Computed values

At the hybrid DFT (HSE06) level, orthorhombic Na6K3As2P (space group Immm) (-3% (010) biaxial strain) (remark: without LO-TO splitting) shows a highest zone-center phonon frequency of 212 cm⁻¹.